DFT (PBEsol) predicts that NbVB (P3m1) has a product of resistivity and electron mean free path in the ab plane of 7.712 10⁻¹⁶ Ω m² and a ρλ along the c-axis of 13.77 10⁻¹⁶ Ω m². DFT (PBEsol) gives α-Ti (P6_3/mmc) a product of resistivity and electron mean free path in the ab plane of 12.41 10⁻¹⁶ Ω m² and a ρλ along the c-axis of 9.714 10⁻¹⁶ Ω m². DFT (PBEsol) predicts that Zr2CN (R-3m) has a product of resistivity and electron mean free path in the ab plane of 10.45 10⁻¹⁶ Ω m² and a ρλ along the c-axis of 10.39 10⁻¹⁶ Ω m². DFT (PBEsol) predicts that ordered AlSb0.5P0.5 (R-3m) has a product of resistivity and electron mean free path in the ab plane of 9.934 10⁻¹⁶ Ω m² and a ρλ along the c-axis of 13.88 10⁻¹⁶ Ω m². r2SCAN meta-GGA predicts that WMo2 (I4/mmm) has a product of resistivity and electron mean free path in the ab plane of 7.344 10⁻¹⁶ Ω m² and a ρλ along the c-axis of 6.702 10⁻¹⁶ Ω m². DFT (PBEsol) gives bcc Ta (+1% biaxial strain parallel to (001), zero out-of-plane strain) a product of resistivity and electron mean free path in the ab plane of 4.261 10⁻¹⁶ Ω m², a ρλ along the c-axis of 4.167 10⁻¹⁶ Ω m², a total energy per atom referenced to zero strain of 5.074 meV atom⁻¹ and an average in-plane normal stress (+ tensile, − compressive) of 4.354 GPa. r2SCAN meta-GGA predicts that LaGa2 (P6/mmm) has a product of resistivity and electron mean free path in the ab plane of 16.82 10⁻¹⁶ Ω m² and a ρλ along the c-axis of 24.48 10⁻¹⁶ Ω m². DFT-LDA gives Y2C electride (R-3m) a product of resistivity and electron mean free path in the ab plane of 14.06 10⁻¹⁶ Ω m² and a ρλ along the c-axis of 26.85 10⁻¹⁶ Ω m². DFT (PBEsol) predicts that D022 TiAl3 (I4/mmm) (+1.5% biaxial strain parallel to (001), zero out-of-plane strain) has a product of resistivity and electron mean free path in the ab plane of 14.26 10⁻¹⁶ Ω m², a ρλ along the c-axis of 14.89 10⁻¹⁶ Ω m², a total energy per atom referenced to zero strain of 6.348 meV atom⁻¹ and an average in-plane normal stress (+ tensile, − compressive) of 4.067 GPa. DFT (PBEsol) predicts that ZrVWC2 (R3m) has a product of resistivity and electron mean free path in the ab plane of 14.99 10⁻¹⁶ Ω m², a ρλ along the c-axis of 15.09 10⁻¹⁶ Ω m², a polycrystalline Poisson's ratio ν (Hill average) of 0.257, a polycrystalline longitudinal sound velocity of 6.668 km/s, a transverse elastic wave velocity in the polycrystal of 3.811 km/s and a Debye temperature from elastic wave velocities of 551.0 K. DFT (PBE) predicts that CdPd (P-6m2) has a product of resistivity and electron mean free path in the ab plane of 9.902 10⁻¹⁶ Ω m² and a ρλ along the c-axis of 11.52 10⁻¹⁶ Ω m². BLYP predicts that hcp Y (P6_3/mmc) (at 3 GPa) has a product of resistivity and electron mean free path in the ab plane of 12.42 10⁻¹⁶ Ω m² and a ρλ along the c-axis of 5.528 10⁻¹⁶ Ω m². r2SCAN meta-GGA predicts that ordered W0.5Mo0.5N (P-6m2) has a product of resistivity and electron mean free path in the ab plane of 6.080 10⁻¹⁶ Ω m² and a ρλ along the c-axis of 4.886 10⁻¹⁶ Ω m². r2SCAN meta-GGA predicts that tetragonal LaC2 (I4/mmm) (-1.2% biaxial strain in the (001) plane) has a product of resistivity and electron mean free path in the ab plane of 14.43 10⁻¹⁶ Ω m², a ρλ along the c-axis of 9.927 10⁻¹⁶ Ω m², a total energy per atom referenced to zero strain of 3.518 meV atom⁻¹ and an average in-plane normal stress (+ tensile, − compressive) of -2.794 GPa. r2SCAN meta-GGA predicts that fcc Pd (+2.4% [001] uniaxial strain) has a product of resistivity and electron mean free path in the ab plane of 4.352 10⁻¹⁶ Ω m², a ρλ along the c-axis of 4.291 10⁻¹⁶ Ω m², a total energy per atom referenced to zero strain of 1.808 meV atom⁻¹ and a uniaxial stress (tension positive) of 1.754 GPa. r²SCAN+D3(BJ) gives ScC2 (P6/mmm) a product of resistivity and electron mean free path in the ab plane of 8.031 10⁻¹⁶ Ω m² and a ρλ along the c-axis of 5.679 10⁻¹⁶ Ω m². DFT (PBEsol) predicts that AlB2-type MgB2 (P6/mmm) has a product of resistivity and electron mean free path in the ab plane of 8.292 10⁻¹⁶ Ω m² and a ρλ along the c-axis of 10.59 10⁻¹⁶ Ω m². DFT (PBEsol) predicts that AlB2-type ScB2 (at 6 GPa) has a product of resistivity and electron mean free path in the ab plane of 8.937 10⁻¹⁶ Ω m² and a ρλ along the c-axis of 10.84 10⁻¹⁶ Ω m². DFT (PBE) gives fcc La ((001) in-plane biaxial strain of +2%) a product of resistivity and electron mean free path in the ab plane of 8.088 10⁻¹⁶ Ω m², a ρλ along the c-axis of 8.272 10⁻¹⁶ Ω m² and an average in-plane normal stress (+ tensile, − compressive) of 0.703 GPa. DFT (PBE) gives white tin (Sn) (at 8 GPa) a product of resistivity and electron mean free path in the ab plane of 7.588 10⁻¹⁶ Ω m² and a ρλ along the c-axis of 8.739 10⁻¹⁶ Ω m². revTPSS predicts that B2 AuZn (Pm-3m) (+1.6% biaxial strain in the (001) plane) has a product of resistivity and electron mean free path in the ab plane of 8.129 10⁻¹⁶ Ω m² and a ρλ along the c-axis of 8.091 10⁻¹⁶ Ω m². DFT (PBEsol) gives Ta2NbRu3 (P4/mmm) a product of resistivity and electron mean free path in the ab plane of 10.36 10⁻¹⁶ Ω m², a ρλ along the c-axis of 11.76 10⁻¹⁶ Ω m², a polycrystalline Poisson's ratio ν (Hill average) of 0.351, a polycrystalline longitudinal sound velocity of 5.133 km/s, a transverse elastic wave velocity in the polycrystal of 2.457 km/s and a Debye temperature from elastic wave velocities of 329.3 K. r2SCAN meta-GGA predicts that CaCuO2 (P4/mmm) has a product of resistivity and electron mean free path in the ab plane of 12.41 10⁻¹⁶ Ω m² and a ρλ along the c-axis of 958.7 10⁻¹⁶ Ω m². r2SCAN meta-GGA gives HfTaCN (P3m1) (with the lattice vectors of HfZrCN) a product of resistivity and electron mean free path in the ab plane of 39.45 10⁻¹⁶ Ω m² and a ρλ along the c-axis of 15.14 10⁻¹⁶ Ω m². DFT (PBEsol) gives fluorite-type AuIn2 (-1% [001] uniaxial strain) a product of resistivity and electron mean free path in the ab plane of 11.13 10⁻¹⁶ Ω m², a ρλ along the c-axis of 11.06 10⁻¹⁶ Ω m², a total energy per atom referenced to zero strain of 0.058 meV atom⁻¹ and a uniaxial stress (tension positive) of -0.297 GPa. DFT (PBEsol) predicts that TiAu (P4/nmm) (on the lattice of TiCu) has a product of resistivity and electron mean free path in the ab plane of 9.886 10⁻¹⁶ Ω m² and a ρλ along the c-axis of 21.27 10⁻¹⁶ Ω m². r2SCAN meta-GGA predicts that fluorite-type CoSi2 (+1.5% [001] uniaxial strain) has a product of resistivity and electron mean free path in the ab plane of 9.581 10⁻¹⁶ Ω m², a ρλ along the c-axis of 9.102 10⁻¹⁶ Ω m², a total energy per atom referenced to zero strain of 1.149 meV atom⁻¹ and a uniaxial stress (tension positive) of 2.025 GPa. r2SCAN meta-GGA predicts that NbP2 (P6/mmm) has a product of resistivity and electron mean free path in the ab plane of 6.460 10⁻¹⁶ Ω m² and a ρλ along the c-axis of 5.049 10⁻¹⁶ Ω m². DFT (PBEsol) predicts that Ta3Ru2Al (P4/mmm) has a product of resistivity and electron mean free path in the ab plane of 9.618 10⁻¹⁶ Ω m², a ρλ along the c-axis of 34.28 10⁻¹⁶ Ω m², a polycrystalline Poisson's ratio ν (Hill average) of 0.314, a polycrystalline longitudinal sound velocity of 4.857 km/s, a transverse elastic wave velocity in the polycrystal of 2.532 km/s and a Debye temperature from elastic wave velocities of 334.8 K. DFT (PBEsol) gives cubic TaC (+3.6% [001] uniaxial strain) a product of resistivity and electron mean free path in the ab plane of 6.995 10⁻¹⁶ Ω m², a ρλ along the c-axis of 7.273 10⁻¹⁶ Ω m², a total energy per atom referenced to zero strain of 26.70 meV atom⁻¹ and a uniaxial stress (tension positive) of 21.76 GPa. DFT (PBE) predicts that fcc Ir (Fm-3m) (+3.6% uniaxial strain along [001], other dimensions held) has a product of resistivity and electron mean free path in the ab plane of 3.915 10⁻¹⁶ Ω m², a ρλ along the c-axis of 3.620 10⁻¹⁶ Ω m², a total energy per atom referenced to zero strain of 31.56 meV atom⁻¹ and a uniaxial stress (tension positive) of 17.98 GPa. DFT (PBEsol) predicts that TaNbB2 (P-6m2) has a product of resistivity and electron mean free path in the ab plane of 55.12 10⁻¹⁶ Ω m² and a ρλ along the c-axis of 24.61 10⁻¹⁶ Ω m².